Compound  Symmetry  Method  Colour CIELAB (L*)  Colour CIELAB (a*)  Colour CIELAB (b*)  Colour CIELAB (C*)
VRu3Ga2  P4/mmm  r2SCAN meta-GGA  81  0.00  0.00  1
Ni3Zn2As  R-3m  r2SCAN meta-GGA  78  1  6  6
ScCoSi2  Cmcm  r2SCAN meta-GGA  75  2  0.00  2
Rb2PuTa2O7  I4/mmm  r²SCAN+U  36  -3  -4  5
Sc5AuGa4  P4/mmm  r2SCAN meta-GGA  79  0.00  3  3
Y3Mg3Rh2Ga  P-62m  r2SCAN meta-GGA  81  1  -1  1
YNi3Ga2  P6/mmm  r2SCAN meta-GGA  71  12  1  12
Ni2RuIr  I-4m2  r2SCAN meta-GGA  90  -1  2  2
ZrAsTe  Immm  r2SCAN meta-GGA  69  2  -2  3
Hf2ZrGa4  I4/mmm  r2SCAN meta-GGA  75  3  -2  4
Sc6Sb5Te  C2/m  r²SCAN+rVV10  71  0.00  0.00  0.00
Sc4NiZn3  P4/mmm  r2SCAN meta-GGA  71  2  0.00  2
Y5Ni2As  I4/mcm  r2SCAN meta-GGA  76  0.00  6  6
Y2GaSe  R-3m  r2SCAN meta-GGA  71  4  13  14
MnCr2AsO8  Cmmm  r²SCAN+U  53  -3  -6  7
ordered CaIn0.5Ga0.5  P4/mmm  r2SCAN meta-GGA  83  9  8  12